| Formula | Space group | System | Theory | Remark | Result |
|---|---|---|---|---|---|
| Pb$_{2}$CSi | P$\bar{4}$m2 | - | PET-OMAD-S (machine-learned potential) | - | elastic constant C44 34.08 GPa; highest zone-centre vibration of the computed cell 441.8 cm⁻¹; Poisson's ratio (Hill average) 0.302; longitudinal speed of sound in a polycrystal 3.533 km/s; transverse speed of sound in a polycrystal 1.880 km/s; elastic Debye temperature 218.0 K |
| NiCo$_{2}$Fe | P4/mmm | - | MEAM (force field) | - | elastic constant C44 122.3 GPa; Poisson's ratio (Hill average) 0.316; longitudinal speed of sound in a polycrystal 6.229 km/s; transverse speed of sound in a polycrystal 3.228 km/s; elastic Debye temperature 480.5 K |
| Zn$_{2}$CdMgO$_{4}$ | P3m1 | (1+1) SL | SevenNet-0 (machine-learned potential) | - | elastic constant C44 25.57 GPa; Poisson's ratio (Hill average) 0.373; longitudinal speed of sound in a polycrystal 5.518 km/s; transverse speed of sound in a polycrystal 2.486 km/s; elastic Debye temperature 351.1 K |
| Hf$_{4}$CN | I$\bar{4}$m2 | - | PET-OMAD-S (machine-learned potential) | - | elastic constant C44 83.84 GPa; highest zone-centre vibration of the computed cell 614.0 cm⁻¹ |
| Mg2ZnCdO4 | P-4m2 | 1 + 1 superlattice | DFT-PBEsol | - | elastic constant C44 52.14 GPa; Poisson's ratio (Hill average) 0.372; longitudinal speed of sound in a polycrystal 5.986 km/s; transverse speed of sound in a polycrystal 2.698 km/s; elastic Debye temperature 386.8 K |
| NiAgCu2 | P4/mmm | - | EAM (force field) | - | elastic constant C44 47.19 GPa; highest zone-centre vibration of the computed cell 235.7 cm⁻¹ |
| AgNaTe | P4/nmm | - | SevenNet-0 (machine-learned potential) | - | elastic constant C44 5.82 GPa; highest zone-centre vibration of the computed cell 123.6 cm⁻¹ |
| TaCuO$_{3}$ | R$\bar{3}$c | - | DFT-PBEsol | - | elastic constant C44 66.84 GPa; highest zone-centre vibration of the computed cell 827.5 cm⁻¹; Poisson's ratio (Hill average) 0.392; longitudinal speed of sound in a polycrystal 5.910 km/s; transverse speed of sound in a polycrystal 2.492 km/s; elastic Debye temperature 378.2 K |
| CdMgO$_{2}$ | P$\bar{4}$m2 | - | SevenNet-0 (machine-learned potential) | - | elastic constant C44 45.16 GPa; highest zone-centre vibration of the computed cell 468.6 cm⁻¹; Poisson's ratio (Hill average) 0.366; longitudinal speed of sound in a polycrystal 5.436 km/s; transverse speed of sound in a polycrystal 2.497 km/s; elastic Debye temperature 343.2 K |
| RuTiBa$_{2}$O$_{6}$ | P4/mmm | - | SevenNet-0 (machine-learned potential) | - | elastic constant C44 84.69 GPa; highest zone-centre vibration of the computed cell 549.6 cm⁻¹; Poisson's ratio (Hill average) 0.286; longitudinal speed of sound in a polycrystal 6.196 km/s; transverse speed of sound in a polycrystal 3.394 km/s; elastic Debye temperature 476.0 K |
| V$_{2}$TiHfC$_{2}$N$_{2}$ | P4/mmm | (1+1) SL | GFN1-xTB (tight binding) | - | elastic constant C44 96.27 GPa; Poisson's ratio (Hill average) 0.282; longitudinal speed of sound in a polycrystal 6.791 km/s; transverse speed of sound in a polycrystal 3.739 km/s; elastic Debye temperature 587.7 K |
| Zn$_{4}$S$_{2}$TeSe | I$\bar{4}$2m | - | Stillinger-Weber (force field) | - | elastic constant C44 41.64 GPa; highest zone-centre vibration of the computed cell 430.4 cm⁻¹; Poisson's ratio (Hill average) 0.313; longitudinal speed of sound in a polycrystal 5.140 km/s; transverse speed of sound in a polycrystal 2.681 km/s; elastic Debye temperature 314.8 K |
| Ag$_{2}$Na$_{2}$TeSe | P4/nmm | (2+2) SL | SevenNet-0 (machine-learned potential) | - | elastic constant C44 8.88 GPa |
| TiWC | P3m1 | - | MACE-MPA-0 (machine-learned potential) | - | elastic constant C44 85.83 GPa; highest zone-centre vibration of the computed cell 544.2 cm⁻¹ |
| HfSeS | P$\bar{3}$m1 | (2+2) SL | PET-OMAD-S+D3(BJ) (machine-learned potential) | - | elastic constant C44 22.34 GPa; Poisson's ratio (Hill average) 0.202 |
| MnFeNi | I4mm | - | MEAM (force field) | - | elastic constant C44 69.46 GPa; highest zone-centre vibration of the computed cell 244.8 cm⁻¹; Poisson's ratio (Hill average) 0.350; longitudinal speed of sound in a polycrystal 5.410 km/s; transverse speed of sound in a polycrystal 2.602 km/s; elastic Debye temperature 382.8 K |
| ZnMgAuNi | P4/mmm | (1+1) SL | MACE-MPA-0 (machine-learned potential) | - | elastic constant C44 64.61 GPa |
| CdSnSeS | R$\bar{3}$m | (2+2) SL | PET-OMat-S (machine-learned potential) | - | elastic constant C44 23.69 GPa |
| Nb$_{2}$Y$_{2}$N$_{4}$SeS | P$\bar{6}$m2 | (1+1) SL | PET-MAD-S 1.6 (machine-learned potential) | - | elastic constant C44 57.95 GPa; highest zone-centre vibration of the computed cell 812.9 cm⁻¹ |
| PtNi$_{6}$CuFe$_{2}$Y$_{2}$ | P$\bar{6}$m2 | (1+1) SL | MACE-MPA-0 (machine-learned potential) | - | elastic constant C44 62.27 GPa; Poisson's ratio (Hill average) 0.313; longitudinal speed of sound in a polycrystal 5.298 km/s; transverse speed of sound in a polycrystal 2.761 km/s; elastic Debye temperature 376.7 K |
| AlB$_{2}$P$_{2}$As | I$\bar{4}$m2 | - | SevenNet-0 (machine-learned potential) | - | elastic constant C44 47.66 GPa; highest zone-centre vibration of the computed cell 665.4 cm⁻¹ |
| Zn$_{2}$Cd$_{2}$Se$_{2}$TeS | P3m1 | (1+1) SL | Stillinger-Weber (force field) | - | elastic constant C44 28.82 GPa; Poisson's ratio (Hill average) 0.292; longitudinal speed of sound in a polycrystal 4.511 km/s; transverse speed of sound in a polycrystal 2.446 km/s; elastic Debye temperature 275.2 K |
| AuSnCu$_{4}$Ag$_{2}$ | P3m1 | (1+1) SL | PET-OMAD-S (machine-learned potential) | - | elastic constant C44 38.15 GPa |
| In2AlGaSb4 | R3m | 1/1 superlattice | PBE+D3(BJ) | doubtful | elastic constant C44 20.85 GPa; Poisson's ratio (Hill average) 0.293; Vickers hardness (empirical estimate) 3.343 GPa; longitudinal speed of sound in a polycrystal 3.796 km/s; transverse speed of sound in a polycrystal 2.055 km/s; elastic Debye temperature 214.6 K |
| AuNaRb$_{2}$O | P4/mmm | - | DFT-PBEsol | - | elastic constant C44 11.26 GPa; highest zone-centre vibration of the computed cell 416.5 cm⁻¹; Poisson's ratio (Hill average) 0.255; longitudinal speed of sound in a polycrystal 2.824 km/s; transverse speed of sound in a polycrystal 1.620 km/s; elastic Debye temperature 176.5 K |
| 2H-gallium(III) arsenide | - | - | DFT-PBEsol | - | elastic constant C44 33.21 GPa |
| Mg4SSe2Te | I-42m | - | MACE-MPA-0 (machine-learned potential) | - | elastic constant C44 25.18 GPa; highest zone-centre vibration of the computed cell 299.0 cm⁻¹ |
| NiCoMn | I4mm | - | PET-OMat-S (machine-learned potential) | - | elastic constant C44 159.4 GPa; highest zone-centre vibration of the computed cell 287.7 cm⁻¹; Poisson's ratio (Hill average) 0.087; longitudinal speed of sound in a polycrystal 5.156 km/s; transverse speed of sound in a polycrystal 3.467 km/s; elastic Debye temperature 512.9 K |
| GaY$_{2}$N$_{3}$ | P$\bar{3}$m1 | - | PET-OMAD-S (machine-learned potential) | - | elastic constant C44 60.39 GPa; highest zone-centre vibration of the computed cell 586.4 cm⁻¹ |
| In$_{4}$P$_{2}$SbAs | P$\bar{4}$m2 | (1+1) SL | PET-MAD-S 1.6+D3(BJ) (machine-learned potential) | - | elastic constant C44 34.88 GPa; Poisson's ratio (Hill average) 0.309; Vickers hardness (empirical estimate) 3.849 GPa; longitudinal speed of sound in a polycrystal 4.170 km/s; transverse speed of sound in a polycrystal 2.193 km/s; elastic Debye temperature 240.1 K |
| SnSi$_{2}$ | I4$_{1}$/amd | - | PET-OMat-S (machine-learned potential) | - | elastic constant C44 50.12 GPa; Poisson's ratio (Hill average) 0.241; Vickers hardness (empirical estimate) 5.942 GPa; longitudinal speed of sound in a polycrystal 5.468 km/s; transverse speed of sound in a polycrystal 3.193 km/s; elastic Debye temperature 360.2 K |
| gadolinium scandate | P$\bar{3}$m1 | (2+2) SL | MACE-MPA-0 (machine-learned potential) | - | elastic constant C44 84.34 GPa |